{"formula": "low-cristobalite SiO₂(101) (single-silanol coverage: 4.9 nm⁻²)", "case": "band of the rock of CH3 bonded to Si (mixed with the antisymmetric Si-C stretch of CH3 bonded to Si; the 2nd highest in wavenumber of 3 such; 2 modes per cell) at the reacting site before the step O-SiMe3* + [AlMe2(OiPr)]2 → O-Al2Me3(OiPr)2* + SiMe4 (earlier: SiMe3(NMe2) binds at O-H and loses NMe2 as HNMe2), 1.6 nm² per periodic cell", "xc": "PBEsol", "remark": "not checked against measurements; rough, from few k-points", "infrared intensity per cell, sum of the two in-plane polarizations [km/mol]": 82}